Relaxed structures from a DFT study of a Si dangling bond (backed by three Si) near the interface of HfO2 on Si(001)

They can include metastable forms and reference structures, such as a clean host or a free molecule. Learned potentials proposed many of the starting structures, and made any amorphous part.

A reaction's end (ClH5Hf39O91Si104), relaxed in HSE06:
240
Lattice="10.8885 0 0 0 10.8885 0 -0.3885 -0.5417 31.6355" pbc="T T T"
O 6.492 9.622 -0.001
O 1.211 4.229 0.33
O 1.423 9.349 0.256
Si 7.63 8.437 0.417
Si 0.202 10.422 0.402
Si 5.358 10.75 0.451
Si 2.401 3.124 0.556
Si -0.003 5.27 0.679
Si 7.305 3.304 0.785
Si 5.737 5.101 0.773
Si 2.46 8.21 0.779
Si 1.217 1.335 1.65
Si 9.331 9.51 1.715
Si 6.517 1.394 1.866
Si 9.257 4.103 1.934
Si 6.659 6.883 1.931
Si 3.949 9.555 1.938
Si 3.935 4.156 1.972
Si 1.136 6.791 2.037
Si 8.014 0.032 3.116
Si 10.7 2.641 3.119
Si 2.533 0.07 3.185
Si 10.611 8.198 3.24
Si 5.197 2.709 3.305
Si 2.557 5.469 3.329
Si 8.011 5.539 3.308
Si 5.28 8.19 3.291
Si 9.347 1.352 4.545
Si 1.157 4.032 4.546
Si 1.151 9.57 4.537
Si 3.857 1.356 4.644
Si 6.613 4.108 4.588
Si 6.675 9.574 4.558
Si 3.898 6.846 4.652
Si 9.364 6.842 4.677
Si 5.279 0.002 5.934
Si 10.686 0.006 5.931
Si 7.991 2.727 5.911
Si 10.735 5.425 5.94
Si 2.502 8.208 5.938
Si 2.504 2.726 5.968
Si 5.255 5.453 5.971
Si 7.979 8.21 5.968
Si 1.148 1.361 7.303
Si 6.628 1.37 7.297
Si 3.884 4.087 7.321
Si 9.349 4.081 7.279
Si 1.185 6.804 7.311
Si 6.62 6.832 7.302
Si 3.9 9.536 7.283
Si 9.345 9.543 7.328
Si 2.536 0.005 8.626
Si 7.997 5.458 8.62
Si 7.974 0.007 8.679
Si 5.259 2.718 8.663
Si 10.694 2.729 8.654
Si 2.539 5.45 8.69
Si 5.238 8.166 8.65
Si 10.697 8.158 8.668
Si 3.873 1.347 10.009
Si 9.348 1.377 10.018
Si 1.164 4.07 10.035
Si 6.643 4.11 9.977
Si 3.919 6.803 10.04
Si 9.339 6.782 10.024
Si 1.201 9.525 9.99
Si 6.586 9.519 10.021
Si 10.742 0.013 11.335
Si 8.001 2.774 11.342
Si 5.21 -0.014 11.378
Si 2.525 2.697 11.389
Si 5.288 5.42 11.375
Si 10.704 5.432 11.402
Si 7.926 8.111 11.355
Si 2.546 8.173 11.365
Si 6.567 1.447 12.618
Si 9.338 9.511 12.578
Si 3.921 4.05 12.715
Si 1.227 6.787 12.719
Si 1.178 1.341 12.787
Si 9.35 4.078 12.789
Si 6.609 6.749 12.8
Si 3.867 9.503 12.784
Si 7.971 0.06 13.797
Si 10.671 8.16 13.945
Si 5.254 2.71 14.118
Si 2.63 5.426 14.083
Si 5.201 8.098 14.132
Si 2.524 -0.017 14.182
Si -0.143 2.741 14.159
Si 7.98 5.386 14.194
Si 6.667 9.605 15.137
Si 9.228 1.328 15.289
Si 9.455 6.777 15.399
Si 1.103 9.424 15.413
Si 3.95 1.314 15.545
Si 1.3 4.102 15.501
Si 6.579 4.034 15.587
Si 3.908 6.729 15.622
Si 8.095 8.352 16.416
Si 10.31 10.602 16.544
Si 1.967 7.62 16.637
Si 5.536 -0.006 16.733
Si 0.321 5.869 16.704
Si 7.663 2.3 16.761
Si 2.899 2.967 16.873
Si 5.129 5.207 17.088
O 9.16 9.492 17.183
O 6.617 1.12 17.297
O 6.959 7.666 17.308
O 4.016 4.023 17.54
O 4.987 9.908 17.948
O 10.582 0.412 18.009
H 8.358 2.84 17.954
H 2.162 8.052 18.038
O -0.035 5.408 18.208
O 2.34 2.313 18.259
O 5.723 5.753 18.513
Hf 5.975 7.985 19.031
Hf 9.224 10.215 19.297
Hf 0.997 1.383 19.445
O 7.725 8.951 19.399
O 1.677 10.287 19.525
O 3.909 7.885 19.568
Hf 3.682 9.992 19.698
O 10.573 2.82 19.778
O 8.576 6.122 19.847
O 8.079 0.874 19.886
O 4.328 1.054 19.946
O 5.971 2.998 20.046
Hf 10.113 4.836 19.956
Hf 3.941 3.159 20.218
O 10.114 8.732 20.291
O 2.487 4.551 20.486
Hf 6.832 4.935 20.454
O 5.495 9.717 20.608
O 8.508 3.755 20.651
O 6.521 7.102 20.733
O 10.491 0.362 20.761
Hf 6.243 0.883 20.78
O 2.088 1.966 21.053
O 4.817 5.046 21.057
Hf 3.342 6.609 21.133
Hf 8.386 7.829 21.161
Hf 9.213 1.987 21.374
O 0.344 5.256 21.535
Hf 0.857 9.561 21.461
O 1.521 7.627 21.565
O 2.943 10.059 21.62
O 7.631 9.862 21.874
O 7.317 1.912 22.195
O 4.038 2.87 22.244
Hf 1.66 3.793 22.279
O 4.423 7.665 22.322
O 9.141 6.332 22.413
O 6.901 4.908 22.501
O 5.241 0.446 22.642
O -0.22 2.804 22.552
Hf 3.195 0.846 22.738
O 10.195 8.712 22.83
Hf 5.711 9.099 22.755
O 3.034 5.432 22.926
Hf 0.162 6.747 22.989
Hf 5.008 4.522 23.224
O 7.427 7.942 23.236
O 1.088 -0.263 23.251
O 9.257 0.736 23.365
O 2.037 2.24 23.671
Hf 8.631 9.739 23.698
Hf 7.845 5.986 24.013
Hf 0.213 1.458 24.079
Hf 6.782 1.475 24.108
O 0.868 5.022 24.059
O 1.637 7.715 24.332
O 5.935 3.221 24.425
O 6.715 10.346 24.41
O 3.316 -0.271 24.491
O 5.748 5.982 24.506
O 9.941 6.623 24.834
O 5 8.587 24.76
Hf 2.608 5.978 24.94
O 3.677 4.253 25.079
O 8.552 4.402 25.234
Hf 1.681 9.562 25.249
O 0.234 2.833 25.544
O 5.159 1.296 25.599
O 8.036 1.528 25.733
O 8.899 9.587 25.686
O 0.744 0.376 25.783
Hf 10.519 4.778 25.771
O 7.665 7.025 25.83
Hf 4.78 10.256 25.925
Hf 5.693 7.238 26.092
Hf 4.442 2.993 26.365
O 1.411 5.656 26.547
O 3.67 6.828 26.465
Hf 9.418 7.74 26.557
O 0.369 8.661 26.725
O 3.055 9.473 26.785
Hf 7.83 3.257 26.884
O 5.99 4.187 26.907
O 6.256 9.173 27.039
Hf 8.043 -0.169 27.288
Hf 0.527 1.803 27.345
O 2.562 2.664 27.288
O 9.796 3.391 27.396
O 9.892 5.963 27.532
O 9.851 0.474 27.854
O 7.088 1.64 27.944
O 4.517 0.285 27.951
Hf 2.36 6.677 28.092
O 6.162 6.706 28.116
O 8.91 8.879 28.182
O 1.456 0.2 28.552
O 3.713 5.29 28.635
Hf -0.021 9.671 28.631
O 4.731 2.938 28.721
Hf 3.167 9.938 28.824
O 7.768 4.16 28.882
Hf 5.822 4.881 28.903
O 0.646 2.996 29.023
Hf 10.222 4.625 29.044
O 1.691 8.441 28.989
Hf 2.6 3.597 29.112
O 6.971 -0.463 29.179
O 1.266 5.373 29.194
O 4.422 8.441 29.241
Hf 6.396 8.47 29.164
Hf 5.708 1.162 29.305
H 7.379 3.064 30.115
O 7.474 7.389 30.538
O 10.274 9.979 30.488
O 4.435 -0.025 30.657
O 6.869 2.437 30.724
Cl 9.608 1.663 30.809
O 2.784 2.488 30.768
O 5.302 4.917 30.828
O 9.822 5.162 30.915
H 2.723 6.966 31.275
H 9.305 2.671 31.573
